r2SCAN run on TaPt2 contact on AlGaSb2 (001) finished: interfacial energy σ = 0.37 J m-2
r2SCAN+rVV10 with HSE06 band edges run on I-42d ZnSnAs2(110) on F-43m InP(110) (remark: not checked against measurements) finished: E_v(ZnSnAs2) - E_v(InP) = 0.52 eV, E_c(ZnSnAs2) - E_c(InP) = -0.22 eV
r2SCAN run on ZrSi contact on Si (100), with interfacial Ir finished: interfacial energy σ = 1.20 J m-2
r2SCAN+rVV10 run on TmN (100) covered by NiSb (0001) (remark: this method failed a lab check: work of separation) finished: work per unit area to separate the interface into two free surfaces = 2.25 J m-2
r2SCAN run on Mo3Si contact on O-terminated diamond (110) finished: interfacial energy σ = -2.16 J m-2
r2SCAN+rVV10 with HSE06 band edges run on P-43m Cu3TaS4(100) on Cmc21 SrBi2Ta2O9(100) finished: E_v(Cu3TaS4) - E_v(SrBi2Ta2O9) = 1.53 eV, E_c(Cu3TaS4) - E_c(SrBi2Ta2O9) = 0.64 eV
r2SCAN+rVV10 run on RuSi (100) covered by LiI (100) finished: work per unit area to separate the interface into two free surfaces = 0.69 J m-2, minimum distance across the interface d_min = 2.75 angstrom, interface dipole = -0.46 eV
r2SCAN+rVV10 with HSE06 band edges run on Cu2MgSiS4 (010)/RbTbSe2 (0001) (remark: 4f levels left out) finished: E_v(Cu2MgSiS4) - E_v(RbTbSe2) = -2.89 eV, E_c(Cu2MgSiS4) - E_c(RbTbSe2) = -2.32 eV